Simulation summary

Within vdW-DF3-opt1, a Ge_Al center in V7Al [R-3m] (substituted fraction x = 1/4) (remark: doubtful: it includes the strain energy of another functional's geometry) is found to have a substitutional energy of -0.44 eV. Sr substituting for Ba (site 3 of 3) in Ba4Nb2O9 [P63/m] (1 in 8) was studied in DFT-LDA (remark: doubtful: it includes the strain energy of another functional's geometry), where its substitutional energy equals -0.14 eV. A Cl_S center (site 3 of 6) in MgCd2Zn3S6 [P3m1] (substituted fraction x = 1/24) was studied in DFT (PBEsol), where its substitutional energy equals 0.85 eV. A Sn_Ga center (site 2 of 3) in Zr2RuGa8 [P4/mmm] (substituted fraction x = 1/32) was studied in hybrid DFT (HSE06) (remark: doubtful: it includes the strain energy of another functional's geometry), where its substitutional energy equals 0.78 eV. A Ti_Cd center in zinc-blende CdSe (substituted fraction x = 1/16) was studied in MACE-MPA-0 (machine-learned potential), where its substitutional energy equals 0.30 eV. Within PET-OMat-S (machine-learned potential), a Ge_Ga center (site 3 of 4) in Ga4Al3N5P2 [Cm] (substituted fraction x = 1/8) is found to have a substitutional energy of 1.46 eV. An Y_Hf center (4-fold site) in Hf6PdAs2 [P31m] (substituted fraction x = 1/18) was studied in DFT (r2SCAN), where its substitutional energy equals 0.56 eV. A Cu_Zn center (site 2 of 2) in Ba2Zn2PAsO [Cm] (substituted fraction x = 1/8) was studied in PET-OMat-S (machine-learned potential), where its substitutional energy equals 0.68 eV.